Calculated properties

Within DFT-PBE, CsY2CAs in P4mm is found to have a calculated band gap of 0.43 eV.

Ni2Cu in I4/mmm (-1% biaxial strain in the (001) plane) was studied in DFT-PBEsol, where its calculated band gap equals 0.00 eV.

fluorite-type SiO2 was studied in DFT-PBEsol, where its calculated band gap equals 1.89 eV. In experiments on SiO2 (amorphous), the band gap is 8.9 eV (approximate).

Within HSE06@PBE, Ga3Al3NAs5 in Pmm2 (+0.8% biaxial strain in the (001) plane) is found to have a calculated band gap of 1.12 eV.